{"compound": "cubic Nb3Ru", "space_group": "Pm-3n", "system": "ε_[111] = +0.5%, uniaxial", "method": "HSE06", "N(E) within ~0.2 eV of EF [states/eV per atom]": 0.556, "energy difference ΔE with respect to the unstrained lattice [meV/atom]": 0.180, "uniaxial stress (tension positive) [GPa]": 0.684}
{"compound": "monoclinic Ta2ZnBr6", "space_group": "C2/m", "system": "lattice parameters set to Ta2CdBr6 values", "method": "SOGGA", "N(E) within ~0.2 eV of EF [states/eV per atom]": 0.299}
{"compound": "monoclinic Si5Ge3C2", "space_group": "Cm", "method": "PBEsol", "N(E) within ~0.2 eV of EF [states/eV per atom]": 0.075}
{"compound": "TaW6Co", "space_group": "P4/mmm", "method": "v2-sregTM", "N(E) within ~0.2 eV of EF [states/eV per atom]": 0.544, "spin polarisation in the vicinity of the Fermi level [%]": 3.17, "largest atomic spin magnetic moment [μ_B]": 1.565}
{"compound": "CrCu4Rh2Pd", "space_group": "P-4m2", "method": "vdW-DF", "N(E) within ~0.2 eV of EF [states/eV per atom]": 0.747, "spin polarisation in the vicinity of the Fermi level [%]": 39.66, "largest atomic spin magnetic moment [μ_B]": 2.099}
{"compound": "rhombohedral TaTiSi2", "space_group": "R-3m", "system": "lattice parameters set to TaMoSi2 values", "method": "r2SCAN", "N(E) within ~0.2 eV of EF [states/eV per atom]": 0.542, "Fermi velocity averaged over the Fermi surface [10⁵ m/s]": 4.450}
{"compound": "trigonal SbGa3P4", "space_group": "P3m1", "method": "vdW-DF", "N(E) within ~0.2 eV of EF [states/eV per atom]": 0.295}
{"compound": "cubic arsenic", "space_group": "Pm-3m", "method": "PBEsol", "N(E) within ~0.2 eV of EF [states/eV per atom]": 0.407, "Fermi velocity averaged over the Fermi surface [10⁵ m/s]": 16.66}